aluminum nitride (AlN) (space group P6_3mc), periodically ordered alloy containing 1 Sc_Al per 6 Al lattice sites, WZ structure, P31m Al5ScN6 cell, charge state q = 0, tension ∥ [0001], other σij = 0 | DFT-r2SCAN | σ_true at 15% tensile strain: 36.5 GPa | σ_true at 16% tensile strain: 36.7 GPa | σ_true at 17.5% tensile strain: 36.0 GPa